Computed values

With DFT (r2SCAN), we obtain for Sr substituting for Ba in rhombohedral BaBiO3 in R-3 (1 in 6) an energy of substitution of 0.20 eV.

Calculations on Te(010) in #19 (12.7 Å slab) with DFT-PBEsol yield an EA of 4.30 eV. Measurements on Te (P3121) find an electron affinity of 4.6 eV.

With OFR2, we obtain for a neutral Se-on-S antisite (next to 1 Mg and 3 Zn) in MgZn3S2Se2 in R3m (32-atom cell, from the pure elements) (remark: doubtful: it includes the strain energy of another functional's geometry) a formation enthalpy of 0.24 eV.

Calculations on a neutral Ti-site vacancy in Ti<sub>2</sub>Si<sub>3</sub> in #194 (in the silicon-rich limit, using a cell of 40 atoms) with hybrid DFT (HSE06) (remark: doubtful: it includes the strain energy of another functional's geometry) yield a formation enthalpy of 2.29 eV.

With SevenNet-0 (machine-learned potential), we obtain for the (10-10) surface of Ba2Pt4InSn in P-3m1 (4.0 Å film) a surface formation energy of 0.86 J/m².

With HISS, we obtain for Fe<sub>5</sub>NiAl<sub>6</sub>(010) in #65 (6.0 Å slab) (remark: doubtful) a vacuum work function of 4.56 eV.

Calculations on the (11-20) surface of Nb4AlC2As in P-6m2 (8.0 Å film) with hybrid DFT (HSE06) yield a calculated electronic band gap of 0.00 eV.

With TASK, we obtain for an atomically thin sheet of YGaI<sub>4</sub> in #12 (2 monolayers) a valence band maximum below the vacuum level of 5.44 eV.

With hybrid DFT (HSE06), we obtain for CaZnAl(100) in #44 (4.5 Å slab) (remark: doubtful) a vacuum work function of 3.35 eV.

Calculations on Ti<sub>2</sub>CoNi in #38 with optB88-vdW (remark: doubtful: it includes the strain energy of another functional's geometry) yield a ΔE<sub>mix</sub> vs. Cmcm TiCo and Cmcm TiNi of 12.18 meV atom⁻¹.

With r2SCAN0, we obtain for FeSi2 in Cmce a calculated largest gap near E<sub>F</sub> of 2.523 eV and a calculated occupied-unoccupied gap of 2.523 eV. Measurements on it find a band gap of 0.83 eV (β, single crystal, indirect, p-type, extrapolated to 0 K, exciton binding energy of 12.6 meV assumed, optical absorption).

Calculations on PbBi2TeSe3 in P2/m with r2SCAN+rVV10 yield a calculated electronic band gap of 0.56 eV.

With PBEsol+DMFT, we obtain for Mn substituting for Ni in NiO in R-3m (1 in 14) a largest local d moment surviving at long times in the paramagnet of 4.774 Bohr magnetons and a maximum instantaneous local moment of a d shell of 4.796 Bohr magnetons.

Calculations on wolframite-type ScTaO<sub>4</sub> in #13 with MS1 yield an average volume per atom of 11.8 Å^3/atom.

With DFT (r2SCAN), we obtain for La<sub>3</sub>Cu<sub>2</sub>Zn(110) in #123 (7.7 Å slab) a surface formation energy of 0.87 J/m².

Calculations on a Cd substitutional on Zn in BeZn<sub>3</sub>S<sub>4</sub> in #215 (sublattice concentration 1/12) with DFT (LDA) (remark: doubtful: it includes the strain energy of another functional's geometry) yield an energy of substitution of 0.66 eV.